Crystal & Symmetry & Method & Result \\
\hline
SbAsSe$_4$ & Cm, No. 8 & PET-MAD-S 1.6+D3(BJ) (machine-learned potential) & Γ-point frequency of the computational cell's topmost phonon branch 266.5 1/cm; ΔE$_{mix}$ vs. C2/m AsSe$_2$ and C2/m SbSe$_2$ 6.318 meV per atom \\
Ba2Ni3PdP8 & P-4m2 & PBEsol & Γ-point frequency of the computational cell's topmost phonon branch 470.3 1/cm \\
ordered InSe$_{0.25}$S$_{1.75}$ & Cm, No. 8 & r²SCAN+D3(BJ) & Γ-point frequency of the computational cell's topmost phonon branch 491.8 1/cm; ΔE$_{mix}$ vs. C2/m InSe$_2$ and C2/m InS$_2$ 7.488 meV per atom \\
Sb$_4$O$_2$S$_2$TeSe & Cm, No. 8 & SevenNet-0+D3(BJ) (machine-learned potential) & Γ-point frequency of the computational cell's topmost phonon branch 552.3 1/cm; ΔE$_{mix}$ vs. C2/m Sb$_2$OSSe and C2/m Sb$_2$OSTe 1.820 meV per atom \\
rock-salt tin(II) selenide & Fm$\bar{3}$m, No. 225 & SevenNet-l3i5 (machine-learned potential) & Γ-point frequency of the computational cell's topmost phonon branch 71.60 1/cm \\
CaCuAuSiSe4 & C2 & SOGGA & Γ-point frequency of the computational cell's topmost phonon branch 406.8 1/cm \\
Be$_3$Zn$_2$CdSe$_3$Te$_3$ & P31m, No. 157 & PBEsol & Γ-point frequency of the computational cell's topmost phonon branch 505.9 1/cm; ΔE$_{mix}$ vs. P3m1 BeCdSeTe and P3m1 BeZnSeTe -2.840 meV per atom \\
CsRbInBr$_5$ & Pmmm, No. 47 & PET-MAD-S 1.6 (machine-learned potential) & Γ-point frequency of the computational cell's topmost phonon branch 194.9 1/cm \\
Sb$_4$SiSe$_2$S$_6$ & R3m, No. 160 & MACE-MPA-0 (machine-learned potential) & Γ-point frequency of the computational cell's topmost phonon branch 354.3 1/cm; ΔE$_{mix}$ vs. F$\bar{4}$3m Sb$_4$SiSe$_8$ and F$\bar{4}$3m Sb$_4$SiS$_8$ 3.469 meV per atom \\
Sn$_4$Se$_4$S & Cm, No. 8 & MACE-MPA-0 (machine-learned potential) & Γ-point frequency of the computational cell's topmost phonon branch 181.5 1/cm; ΔE$_{mix}$ vs. I4/m Sn$_4$S$_5$ and I4/m Sn$_4$Se$_5$ 0.982 meV per atom \\
ordered MgTe$_{0.25}$S$_{0.75}$ & Amm2, No. 38 & PET-MAD-S 1.6+D3(BJ) (machine-learned potential) & Γ-point frequency of the computational cell's topmost phonon branch 371.1 1/cm \\
Mo$_3$Cu & Pm$\bar{3}$n, No. 223 & GAM & Γ-point frequency of the computational cell's topmost phonon branch 265.2 1/cm; Voigt-Reuss-Hill Poisson ratio ν$_{VRH}$ 0.296; speed of sound (longitudinal, polycrystalline) 6.094 km/s; transverse wave speed c$_T$ in a polycrystalline solid 3.280 km/s; Debye temperature from elastic constants 443.4 K \\